| formula | system | method | remark | result |
|---|---|---|---|---|
| B substituting for the C atom at a dangling-bond site (three Si back bonds) near the interface between SiO2 and the polar faces of 4H-SiC | 1.0 Å deep in 4H-SiC, interface 2, C-face (000-1) 4H-SiC/SiO2 | HSE06 | one site in one model | total spin magnetization in charge state 0 0.00 μ_B; shortest bond distance from the B atom, to a neighbouring Si, charge state 0 1.918 Å; IAO charge on the boron atom (q = 0) -0.56 e |
| N substituting for Si, plus added H, near the SiO2/Si(001) interface in structural model 3 | 0.8 angstroms inside the SiO2 (amorphous) from interface 1 | HSE06 | one site in one model; the passivant doesn't stay bonded at the defect; its depth differs with its charge | total spin magnetization in charge state +2 0.00 μ_B |
| O vacancy with added 2 F near the interface of SiO2 on Si0.75Ge0.25(001) strained to Si | 0.4 angstroms inside the SiO2 (amorphous) from interface 1 | HSE06 | one site in one model | total spin magnetization in charge state 0 0.00 μ_B |
| a Si dangling bond (backed by three N) near the interface of Si3N4 on GaN(1-100) | 4.5 Å into the amorphous Si3N4 from interface 1 | HSE06 | one site in one model | total spin magnetization in charge state 0 1 μ_B; shortest bond distance from the Si atom, to a neighbouring N, charge state 0 1.695 Å; IAO charge on the silicon atom (q = 0) 1.12 e; Hirshfeld spin on the main spin-bearing atom, Si, q = 0 0.56 μ_B |
| O vacancy with 2 neighboring O replaced by 2 N, near the a-HfO2/a-InGa3Zn2O8 interface | 0.7 angstroms inside the InGa3Zn2O8 (amorphous) from interface 1 | HSE06 | one site in one model; involves a charge at which two N have bonded as N2 or its anion; the defect moves or rebonds away from this site | total spin magnetization in charge state +6 0.00 μ_B |
| boron substituting for silicon with added hydrogen close to the interface between Si3N4 and Si(001) | at a depth of 0.7 Å in the Si from interface 1 | HSE06 | one site in one model | total spin magnetization in charge state 0 0.00 μ_B |